According to PBE0-D3(BJ)//ωB97X-D3(BJ), the gas-phase reaction of Pt(CH₂CHCH₂)₂ with CH₄ giving the oxidative-addition product PtH(CH₂CHCH₂)₂(CH₃) (remark: the same calculation in ωB97M-V missed its lab check on activation energies) has a singlet TS enthalpy relative to isolated reactants (T = 298 K) of 175.2 kJ mol⁻¹.
According to PBE0-D3(BJ)//ωB97X-D3(BJ), the gas-phase silylation reaction Cu(acac)2 + SiH₂Cl₂ ⟶ Cu(SiHCl₂)(acac) + H(acac) (Hacac: acetylacetone (enol), acac: acetylacetonate) (remark: not checked against measurements) has a ΔH‡(298 K) relative to separated reactants on the doublet surface of 117.0 kJ mol⁻¹.
According to r2SCAN-D4//ωB97X-D3(BJ), the gas-phase reaction of Ru(CO)₄ with HF giving the oxidative-addition product RuHF(CO)₄ (remark: the same calculation in ωB97M-V missed its lab check on activation energies) has a singlet TS enthalpy relative to isolated reactants (T = 298 K) of 48.3 kJ mol⁻¹.
At the r2SCAN-D4//ωB97X-D3(BJ) level, the gas-phase reaction Mo(N(CH3)2)4 + cyclo[NHSiH2NHSiH2] → Mo(cyclo[NSiH2NHSiH2])(N(CH3)2)3 + HN(CH3)2 (second reactant: a molecular model of a silazane ring of two Si; surface modeled: silicon nitride) (remark: not checked against measurements; a structure keeps a stray imaginary mode) shows a singlet TS enthalpy relative to isolated reactants (T = 298 K) of 41.7 kJ mol⁻¹.
At the r2SCAN-D4//ωB97X-D3(BJ) level, the gas-phase reaction Hf(MeCp)2(CH3)2 + cyclo[NHSiH2NHSiH2] → Hf(NHSiH2NHSiH2CH3)(MeCp)2(CH3) (second reactant: a molecular model of a silazane ring of two Si; surface modeled: silicon nitride) (remark: not checked against measurements; a structure keeps a stray imaginary mode) shows a singlet TS enthalpy relative to isolated reactants (T = 298 K) of 52.4 kJ mol⁻¹.
At the PW6B95-D3(BJ)//ωB97X-D3(BJ) level, the gas-phase formation of SiBrF₃ and HF from SiF₄ and HBr by protonolysis (remark: the same calculation in ωB97M-V missed its lab check on activation energies) shows a singlet TS enthalpy relative to isolated reactants (T = 298 K) of 157.7 kJ mol⁻¹.
According to PBE0-D3(BJ)//ωB97X-D3(BJ), the gas-phase oxidative addition Ru(Me-amd)2(CO) + Si2H6 → Ru(Me-amd)2(SiH3)2(CO) (Me-amd: N,N'-dimethylacetamidinate) (remark: the same calculation in ωB97M-V missed its lab check on activation energies) has a singlet TS enthalpy relative to isolated reactants (T = 298 K) of -20.1 kJ mol⁻¹.
According to ωB97M-V//ωB97X-D3(BJ), the gas-phase formation of SiCl₃OC(CH₃)(O) and H₂ from SiHCl₃ and CH₃C(O)OH by protonolysis (remark: this method missed its lab check on activation energies) has a singlet TS enthalpy relative to isolated reactants (T = 298 K) of 80.0 kJ mol⁻¹.